Calculations on a Hf atom (in Cl3Hf; bonded to 3 Cl, and to 2 O of the surface) of the adsorbed product of the step HfCl4 → HfCl3* + Cl* on bare (010) β-Ga$_2$O$_3$ (coverage 0.73 per nm²) with r2SCAN on r2SCAN+rVV10 geometries (remark: the surface is metastable, as it has a lower form; the product may have lower forms) yield a Bader charge of Hf (ground state) of 2.44 e, a Bader charge of Hf (with the core hole, counting its charge) of 2.50 e and an adsorbate's gain of Bader electrons with the core hole (which overstates the charge transfer) of 0.50.
Calculations on the (O$_{i}$–Mg$_{Zn}$) defect complex in InGaZnO$_4$ (indium gallium zinc oxide) in P2/m, monoclinic (Ga and Zn ordered in rows, charge +1, spin 1/2, about Cs symmetry, nucleus: Mg with 6 O at 1.97 to 2.13 Å, part of the defect, 2.12 Å from the atom with the most spin) with DD-PBE0 on HSE06 geometries (remark: the isotropic part lacks core polarization) yield an isotropic ²⁵Mg hyperfine coupling a of 2.34 MHz and an axial ²⁵Mg hyperfine coupling b (A∥ = a + 2b) of -0.25 MHz.
Calculations on a Zn atom (bonded to 4 O; 2.82 Å from the defect) at interstitial H (charge -1; as a hydroxyl; nearest metals Zn at 2.4 Å, Zn at 2.4 Å, Zn at 2.6 Å, Zn at 2.8 Å and Zn at 2.9 Å) in amorphous oxide of In and Zn in the atomic ratio 1:5 with DFT-r2SCAN (remark: not checked against measurements; a learned potential made the glass; it may ionize in a larger cell; metals trap two of the electrons, and in HSE06 such forms are almost never as stable as charge +1; includes a lasting rearrangement of the glass; without the cell's charged background, about 0.2 eV higher per unit of positive charge; with the core hole its sign may differ) yield an initial-state Zn 1s binding-energy shift (relative to its element's mean in the defect-free film) of -0.19 eV and an initial-state Zn 1s binding-energy shift (relative to the same atom without the defect) of 0.12 eV.
With rev-vdW-DF2, we obtain for Co(tmeda)Cl adsorbed on Al/Co-terminated CoAl(110) (tmeda: tetramethylethylenediamine) (remark: some starts fell apart, so it may be short-lived) a net Bader charge on the adsorbate of -0.54 e, a work function change on adsorption (one adsorbate per 1.6 nm²) of -1.30 eV and a highest harmonic wavenumber of the adsorbate of 3045 cm-1.
Calculations on the point defect Zn$_{Ge}$ in diamond-cubic germanium in Fd$\bar{3}$m, cubic (charge -2) with DFT-PBEsol (remark: the host's gap nearly or wholly closes in this functional; sensitive to a small gap between the defect's levels) yield an on-site force constant of Zn (in any direction) of 8.5 eV/Å².
With rev-vdW-DF2//r2SCAN+rVV10, we obtain for the reaction NMe2* → MeN=CH2* + H* (ligand's decomposition on a metal; following HNMe2 → NMe2* + H) on bare Mo(110) (1.12 nm² cell) (remark: not checked against measurements) a reaction energy of -0.41 eV and a reaction energy (to the product, at the best site found) of -0.81 eV.
Calculations on splitting of chemisorbed SiBr$_4$ into adsorbed SiBr$_3$ and a bromine adatom on Si-terminated Mo$_3$Si(110) with harmonic transition-state theory on r2SCAN+rVV10//rev-vdW-DF2 (remark: the same calculation in rev-vdW-DF2 missed its lab check on barriers; DFT didn't follow the whole path) yield a log10 of the forward rate constant in s⁻¹ (200 °C) of 10.5, a log10 of the forward rate constant in s⁻¹ (300 °C) of 10.9, a log10 of the forward rate constant in s⁻¹ (400 °C) of 11.1, a log10 of the backward rate constant in s⁻¹ (300 °C, per site at unit coverages) of -2.4 and a log10 of the reaction probability per collision from the gas (300 °C) of -0.4.
With a collision-limit estimate on ωB97M-V//PBE0-D3(BJ), we obtain for the gas-phase reaction Cu(tfac)2 → Cu(tfac) + tfac (tfac: trifluoroacetylacetonato) (remark: not checked against measurements) a log10 of an upper bound on the high-pressure rate constant in s⁻¹ (200 °C) of -11.9, a log10 of an upper bound on the high-pressure rate constant in s⁻¹ (300 °C) of -6.1 and a log10 of an upper bound on the high-pressure rate constant in s⁻¹ (400 °C) of -2.1.
With LAK on r2SCAN geometries, we obtain for an O atom (bonded to 4 In at 2.14 to 2.21 Å) in In-Ga-Zn oxide (amorphous, 2:1:1 metal atomic ratio) (defect-free, quenched sample 5) (remark: such values missed their lab check; a learned potential made the glass) a quadrupole coupling C_Q of ¹⁷O of 1.63 MHz.
With r2SCAN+rVV10, we obtain for the band of the O-H stretch of hydrogen-bonded OH bonded to Si (the 2nd highest in wavenumber of 3 such; one mode per cell) at the reacting site after the step O-H* + Si(nPr)(OMe)3 → O-Si(nPr)(OMe)2* + MeOH on α-cristobalite SiO$_2$(101) surface with 4.9 single silanol groups per nm² (1.6 nm² cell) (remark: not checked against measurements; the product may have lower forms) an infrared intensity (per cell, field normal to the surface) of 130 km/mol.
With LC-ωPBE-D3(BJ)/SMD//B3LYP-D4 with no outer waters, we obtain for the aqueous conversion of [Ag(CN)(H2O)2] (distorted T-shaped, singlet, ligand bound by 1 C) to [Ag(CN)(H2O)] (linear, singlet, ligand bound by 1 C) (balanced by liquid water; ligand, in any protonation state: cyanide) (remark: not checked against measurements) a standard Gibbs energy change at 25 °C of -7.8 kJ/mol.
With r2SCAN-D4//ωB97X-D3(BJ), we obtain for gaseous FeCpCl (name: chloro(cyclopentadienyl)iron) (remark: not checked against measurements) a vertical ionization energy of 8.16 eV, a vertical electron affinity of 1.19 eV, an adiabatic electron affinity of 1.23 eV and an anion vertical detachment energy of 1.28 eV.